Computed values

gaseous W(CO)4(PF3), name: tetracarbonyl(trifluorophosphine)tungsten; ωB97M-V//ωB97X-D3(BJ); C 2p share of the extra electron's orbital in the relaxed anion: 41 %; W 5d share of the extra electron's orbital in the relaxed anion: 24 %; O 2p share of the extra electron's orbital in the relaxed anion: 18 %; W 6s share of the extra electron's orbital in the relaxed anion: 6 %; share of the extra electron's orbital in the relaxed anion that lies outside the free atoms' occupied shells: 6 %; root-mean-square radius of the extra electron's orbital in the relaxed anion: 2.2 Å
bare W(110), C atom (in C2H6Al; bonded to 3 H and Al) of reacted AlMe2Cl (split into C2H6Al (on W) and Cl (on W)), coverage 0.88 per nm²; r2SCAN+rVV10 (remark: other products may be lower); bond length C-H: 1.09 Å; bond length C-Al: 1.96 Å; height above the adsorbate-free surface's top heavy atom: 3.9 Å
amorphous HfO2 surface bearing 6.7 OH groups per nm², reaction HfCp(NMe2)3 → Hf(C5H5)(NMe2)2* + NMe2* (HfCp(NMe2)3 = (cyclopentadienyl)tris(dimethylamido)hafnium), slab cell with a surface area of 1.19 nm²; rev-vdW-DF2//r2SCAN+rVV10 (remark: not checked against measurements; one patch of a glass that a learned potential made; the path is probably at a poor site); reaction energy (from the separated reactants to the adsorbed products, with the surface annealed): -1.02 eV
single Pt dopant replacing a host atom 2.2 Å under the Rh(111) surface; r2SCAN+rVV10 on rescaled rev-vdW-DF2 geometries (remark: the same calculation in rev-vdW-DF2 missed its lab check on pure metals; the slab may have a lower magnetic state); substitution energy (Pt taken from solid Pt, Rh returned to solid Rh): 0.00 eV; segregation energy (from the like site 4.3 Å deep, negative if this site is favored): 0.08 eV
columbium carbide (NbC) (space group No. 225), cleavage along the (100) plane; r2SCAN (remark: this method missed its lab check; leaves out plastic flow and lattice trapping); Griffith mode-I fracture toughness (lowest over the crack front's directions): 1.31 MPa m^0.5; Griffith mode-I fracture toughness (highest over the crack front's directions): 1.32 MPa m^0.5
elementary step AlBrI* → AlBr* + I* at the Al/Sc-terminated (111) surface of Al3Sc; rev-vdW-DF2 (remark: this method puts whole depositions too far uphill); reaction energy (each species adsorbed separately): -0.22 eV
a-SiO2 (4.1 Si-CH3/nm²), etch step (*O)2Si(CH3)2 + H2O(g) → (*O)2Si(CH3)(OH) + CH4(g) (H2O replacing CH3), Si site with initial bond lengths Si-O 1.64, 1.65 Å and Si-C 1.84, 1.85 Å, breaking the 1.85 Å bond, 1.45 nm² cell; r2SCAN+rVV10 (remark: this method missed its lab check on barriers; may include the release of crowding strain; one patch of a glass that a learned potential made; one site of one small amorphous model); activation barrier (from the adsorbed state): 2.18 eV; transition-state energy (relative to the separated reactants): 1.81 eV; reverse barrier (from the adsorbed products): 3.30 eV
gaseous MoCl3(OEt), name: trichloro(ethoxo)molybdenum; ωB97X-D3(BJ); Hirshfeld charge on the Mo atom: 0.67 e; least positive Hirshfeld charge on one Cl atom: -0.20 e; most positive Hirshfeld charge on one Cl atom: -0.19 e; Hirshfeld charge on the ethoxo ligand: -0.08 e; Hirshfeld spin population on the Mo atom: 1.54; lowest Hirshfeld spin population on one Cl atom: 0.11
hydrogenated amorphous carbon with 36 atomic percent hydrogen (simulated as C96H54), reaction C=C + H2O → C(OH)-CH of one molecule with one C=C bond, at one 1.33 Å bond picked as typical, with the attacked C bonded to 3 C, and the double bond's other C to 3 C at angles of 108° and 125° to the bond; r2SCAN+rVV10 (remark: not checked against measurements; the glass is a bond-switching model); energy of the molecule beside the bond before it reacts (relative to the free gas and the empty glass): -0.19 eV
otherwise hydrogen-covered (0001) face of 4H-SiC with bilayer steps, reaction PH2* → PH* + H* (decomposition of an adsorbed fragment; the group's H moves to a surface C atom that is two bonds from its site) at two neighbouring atoms of a step's edge (C-PH2 and bare C), lateral cell area of 2.62 nm²; HSE06-D3(BJ)//r2SCAN+rVV10 (remark: not checked against measurements); reaction energy: -1.09 eV
dissociation of adsorbed MoOBr into MoO* and Br* on Si-terminated Mo3Si(110); rev-vdW-DF2; Mo-Br distance in the transition state (breaking bond): 4.08 Å; magnitude of the transition state's imaginary frequency (rigid slab): 37 cm-1; net Bader charge on the adsorbate in the transition state: -1.15 e; zero-point correction to the forward barrier: -0.01 eV
perovskite-phase BaTiO3 with 1 barium substituted for titanium and 1 oxygen vacancy for every 8 formula units, stress-free monoclinic Cm phase, most stable ordering found, pseudocubic frame with a ≤ b ≤ c; PBEsol (remark: the same calculation in PBEsol on the r2SCAN+rVV10 structure missed its lab check); optical permittivity along a: 4.94; optical permittivity along b: 4.94; optical permittivity along c: 4.63
c-boron monoarsenide, B-site Ni; r2SCAN with HSE06 band edges (remark: such peaks were too low in GaN; this method missed its lab check on levels); emission peak if radiative (electron capture at charge 0): 0.84 eV
gaseous Ga(OiPr)2⁻, singlet, anion of: diisopropoxogallium; ωB97X-D3(BJ); Hirshfeld charge on the Ga atom: -0.03 e; least positive Hirshfeld charge on one isopropoxo ligand: -0.50 e; most positive Hirshfeld charge on one isopropoxo ligand: -0.47 e
WF6 adsorbed on bare α-MoO3(010), coverage 0.77 per nm², intact; r2SCAN+rVV10; net Bader charge on the adsorbate: -0.01 e; vacuum level shift on adsorption: -0.11 eV
gas-phase reaction CH2CHC(O)CHCHCCH → CH2CHCO + CHCHCCH; a collision-limit estimate on PBE0-D3(BJ) with Lindemann falloff (remark: not checked against measurements); log10 of an upper bound on the rate constant in s⁻¹ (300 °C, in 100 Pa of N2): -14.9
Pb (single atom) / free-standing pristine 1L GaSe, adsorption geometry, 64-atom sheet under periodic boundary conditions; HSE06+rVV10 on r2SCAN+rVV10 geometries; highest filled level relative to the vacuum (on the atom's side): -4.33 eV; lowest empty level relative to the vacuum (on the atom's side): -3.46 eV
the aqueous conversion of [Ga(C3H4N2)(OH)(H2O)4]²⁺ (octahedral, singlet, ligand bound by 1 ring N, protonated at ring N) to [Ga(C3H4N2)(OH)(H2O)3]²⁺ (trigonal bipyramidal, singlet, ligand bound by 1 ring N, protonated at ring N), balanced by liquid water; ligand, in any protonation state: imidazole; ωB97M-V/SMD//B3LYP-D4 with no outer waters (remark: not checked against measurements); standard Gibbs energy change at 25 °C: 12.1 kJ/mol
boron nitride (BN) (space group No. 186), cubic stacking band of 4 layers on (0001), both boundaries taken together; HSE06 on r2SCAN geometries; step in an electron's potential energy across the fault (going towards the cation face): -0.175 eV
an isolated pair of neutral Na and Ta atoms, lowest electronic state found, positive if the Ta end is positive; scalar-relativistic r2SCAN; dipole moment (0.6 Å apart): -0.61 D; dipole moment (0.7 Å apart): -0.04 D; dipole moment (0.8 Å apart): -0.34 D; dipole moment (0.9 Å apart): -0.68 D; dipole moment (1 Å apart): -0.89 D; dipole moment (1.1 Å apart): -1.06 D
Cl occupying the oxygen site in a-InGaZnO4 cooled from the melt at 270 K/ps, E_F at the CBM, chemical potentials referenced to ½Cl2 and ½O2; HSE06 (relaxed in HSE06) (remark: a learned potential made the glass; not checked against measurements; some of its traps are shallow in r2SCAN, and may ionise in a larger cell); standard deviation over sites of the formation energy (charge -1): 0.87 eV
the gas-phase reaction Cu(dmamp)2 → Cu(dmamp) + dmamp, dmamp: 1-dimethylamino-2-methyl-2-propoxo; PBE0-D3(BJ); Cu-O distance to the leaving ligand in the reactant: 1.861 Å; Cu-N distance to the leaving ligand in the reactant: 2.065 Å; total Wiberg-Mayer bond order to the leaving ligand: 0.65; Bader charge on the leaving ligand in the reactant: -0.55 e; electronic dissociation energy to unrelaxed fragments: 422 kJ/mol
(110)-oriented TiO2/SnO2 superlattice in the rutile structure, repeat unit of 1 + 1 cation layers, cell fully relaxed in Pm symmetry; r2SCAN+rVV10 (remark: not checked against measurements); effective coordination number of Sn: 6; largest displacement of Sn from its ideal site: 0.01 Å; largest displacement of O from its ideal site: 0.06 Å
formation of cyclo[CCCHCHCHCH]* and H* from cyclo[CCHCHCHCHCH]* on the Ru(10-11) facet; optB88-vdW//rev-vdW-DF2 (remark: the same calculation in rev-vdW-DF2 missed its lab check); activation barrier from the adsorbed reactant: 0.51 eV
CH3N adsorbed on the Si-terminated CoSi2(111) surface; RPBE//rev-vdW-DF2 (remark: the same calculation in rev-vdW-DF2 missed its lab check); formation energy (against CH4(g), NH3(g) and H2(g)): 1.76 eV
diamond cubic elemental silicon (space group No. 227), defect pair of a N interstitial defect and a C substitutional, charge -1, atom: Si with 1 N at 1.63 Å, 1 C at 1.96 Å and 2 Si at 2.41 Å, 1.6 Å from the defect; PBEsol ΔSCF on r2SCAN geometries (remark: such values missed their lab check; one k-point can split like atoms by about 0.3 eV; the frozen core may make Si's shifts 10 to 20% too large); core-level Si 2p binding-energy shift (relative to the perfect crystal): -0.05 eV
a-HfO2-coated a-Al2O3, O atom (bonded to 1 Al at 1.83 Å and 2 Hf at 2.09 to 2.13 Å; 2.8 Å from the defect's centre; 1.7 Å into the amorphous HfO2 from the interface) at an O vacancy (charge 0; 3.1 Å into the amorphous HfO2 from the interface) in a stack; PBEsol ΔSCF on HSE06 geometries (remark: atoms' shifts narrowly missed their lab check; one small model of the interface); core-level O 1s binding-energy shift (relative to the mean line inside the amorphous HfO2 without the defect): 0.51 eV; initial-state part of the O 1s shift (relative to the mean line inside the amorphous HfO2 without the defect): 0.26 eV; final-state (screening) part of the O 1s shift (relative to the mean line inside the amorphous HfO2 without the defect): 0.25 eV
Si-terminated TaSi2(10-12) with one Si atom in the surface plane replaced by Ag; RPBE on rescaled rev-vdW-DF2 geometries (remark: the same calculation in rev-vdW-DF2 missed its lab check on pure metals); substitution energy (Ag taken from solid Ag, Si returned to solid Si): 1.38 eV; segregation energy (from the like site 4.2 Å deep, negative if this site is favored): -1.00 eV
diamond (carbon), W substitutional, lowest-energy configuration for each charge state; HSE06; relaxation volume (charge 0): 15.0 Å³; slope of the formation energy with tensile biaxial strain in the (001) plane (charge 0): -778 meV/%; slope of the formation energy with tensile strain under uniaxial stress along [110] (charge 0): -385 meV/%
amorphous In-Ga-Zn-O (In:Ga:Zn = 1:4:1), O atom (bonded to 1 In, 1 Ga and 2 Zn at 1.85 to 2.28 Å), sample 1, generated by quenching, no defect introduced; r2SCAN (remark: such values missed their lab check; a learned potential made the glass); quadrupole coupling C_Q of ¹⁷O: -3.11 MHz; field-gradient asymmetry η: 0.89
monoclinic ZrO2(-111), hydroxylated (4.5 bridging OH per nm²), reaction Ru(tmm)(CO)3 → Ru(tmm)(CO)2* + CO (Ru(tmm)(CO)3 = tricarbonyl(trimethylenemethane)ruthenium) at a full inhibitor layer of acetylacetone (enol) (bound by Hacac + OH* → C5H7O2* + H2O; 3.0 per nm²), less one molecule per cell,, slab cell with a surface area of 1.33 nm²; r2SCAN+rVV10 (remark: a spectator ligand has slipped on or left its metal; the reference layer relaxed to a lower form); reacting Ru-O distance at the transition state: 2.39 Å; reacting Ru-C distance at the transition state: 2.68 Å
O-doped wurtzite AlN with O on 6.25% of anion sites and charge-compensating vacancies on 2.08% of cation sites, (0001) film, biaxial misfit strain -2%, Al47N45O3 computational cell; r2SCAN+rVV10 (remark: not checked against measurements); lattice constant a: 3.042 Å; lattice constant c: 5.016 Å